Simulation summary

## strontium yttrate [Pnma, #62]
r²SCAN's bands fitted to HSE06's (with spin-orbit coupling) results
HSE06+SOC band gap of the bands used: 5.31 eV

## hexagonal La2O2S [P-3m1]
r²SCAN's bands fitted to HSE06's (with spin-orbit coupling) results
HSE06+SOC band gap of the bands used: 4.06 eV

## KBaSb [P-62m, #189]
r²SCAN's bands fitted to HSE06's (with spin-orbit coupling) results
HSE06+SOC band gap of the bands used: 1.15 eV

## Sc<sub>2</sub>TiO<sub>5</sub> [Cmc2<sub>1</sub>, #36]
r²SCAN's bands fitted to HSE06's (with spin-orbit coupling) results
HSE06+SOC band gap of the bands used: 4.95 eV

## SiTeS [Pbcm], temperature: 600, bands: hse06, carriers: electrons, doping: 19
r²SCAN's bands fitted to HSE06's (with spin-orbit coupling) results
HSE06+SOC band gap of the bands used: 1.91 eV

## CdZn<sub>4</sub>Se<sub>4</sub>S [Imm2, #44]
r²SCAN's bands fitted to HSE06's (with spin-orbit coupling) results
HSE06+SOC band gap of the bands used: 2.20 eV

## monoclinic zirconium(IV) oxide
r²SCAN's bands fitted to HSE06's (with spin-orbit coupling) results
HSE06+SOC band gap of the bands used: 5.21 eV

## Rb2HgSnTe4 [I-42m], temperature: 600, bands: hse06, carriers: electrons, doping: 19
r²SCAN's bands fitted to HSE06's (with spin-orbit coupling) results
HSE06+SOC band gap of the bands used: 1.08 eV

## SrZn<sub>2</sub>N<sub>2</sub> [P-3m1, #164]
r²SCAN's bands fitted to HSE06's (with spin-orbit coupling) results
HSE06+SOC band gap of the bands used: 1.65 eV

## tin hexaselenohypodiphosphate [Pc, #7]
r²SCAN's bands fitted to HSE06's (with spin-orbit coupling) results
HSE06+SOC band gap of the bands used: 1.94 eV

## BiInO3 [Pna21]
r²SCAN's bands fitted to HSE06's (with spin-orbit coupling) results
HSE06+SOC band gap of the bands used: 3.83 eV

## NaSbI4 [C2/m]
r²SCAN's bands fitted to HSE06's (with spin-orbit coupling) results
HSE06+SOC band gap of the bands used: 1.74 eV